Simulation summary

InGaB₅Sb₇ in R3m, No. 160
functional: PET-OMat-S (machine-learned potential)
volume per atom: 21.9 A^3/atom

Hf₃RhFe₂Al₃ in P6̄2m, No. 189
functional: optPBE-vdW
volume per atom: 16.1 A^3/atom

In₂SeS in P6̄m2, No. 187, +1% biaxial strain in the (0001) plane
functional: r2SCAN+D4
volume per atom: 28.6 A^3/atom

In₃Au₂P₅ in P4/mmm, No. 123
functional: r²SCAN
volume per atom: 21.0 A^3/atom

Ni3In2 in P-3m1
functional: GGA-PBEsol
volume per atom: 15.2 A^3/atom

HfSiC2 in P-4m2
functional: vdW-DF2
volume per atom: 13.9 A^3/atom

Si5Ge4Sn in Imm2, at 4 GPa
functional: PET-OMat-S (machine-learned potential)
volume per atom: 21.9 A^3/atom

Y₂CuZn₄Ga₃ in P4̄m2, No. 115, -2% biaxial strain in the (100) plane
functional: SevenNet-0 (machine-learned potential)
volume per atom: 17.8 A^3/atom

AuCdAlTe₃ in Cm, No. 8
functional: GGA-PBEsol
volume per atom: 31.1 A^3/atom

CoNi₃Si₈ in Cmmm, No. 65, +0.75% biaxial strain in the (010) plane
functional: GGA-PBEsol
volume per atom: 12.9 A^3/atom

YSc₂S₃ in P3̄m1, No. 164, -3% uniaxial strain along [11-20]
functional: GGA-PBEsol
volume per atom: 18.0 A^3/atom

Zr2MnZn in P4/mmm
functional: HSE
volume per atom: 17.3 A^3/atom